[DFT (r2SCAN)] Sr2Ca3Mg2 (space group Cmmm): product of resistivity and electron mean free path along the least favourable axis = 53.2 ×10⁻¹⁶ Ω m²
[r²SCAN+rVV10] lanthanum aluminum oxide (La3AlO) (space group Cmcm): product of resistivity and electron mean free path along the least favourable axis = 88.5 ×10⁻¹⁶ Ω m²
[DFT (r2SCAN)] La4Mg3Fe intermetallic (space group P4/mmm): product of resistivity and electron mean free path along the least favourable axis = 51.2 ×10⁻¹⁶ Ω m²
[DFT (r2SCAN)] Sr6ZnIn intermetallic (space group I4/mmm): product of resistivity and electron mean free path along the least favourable axis = 57.9 ×10⁻¹⁶ Ω m²
[DFT (r2SCAN)] SrLaAl intermetallic (space group Cmcm): product of resistivity and electron mean free path along the least favourable axis = 61.6 ×10⁻¹⁶ Ω m²
[DFT (r2SCAN)] La4IrZn3 intermetallic (space group P4/mmm): product of resistivity and electron mean free path along the least favourable axis = 24.1 ×10⁻¹⁶ Ω m²
[DFT (r2SCAN)] CaHfZn intermetallic (space group P4/nmm): product of resistivity and electron mean free path along the least favourable axis = 137 ×10⁻¹⁶ Ω m²
[r²SCAN+rVV10] Ba8RhAu2 intermetallic (space group C2/m): product of resistivity and electron mean free path along the least favourable axis = 54.1 ×10⁻¹⁶ Ω m², spin polarisation of the current = 0.0 %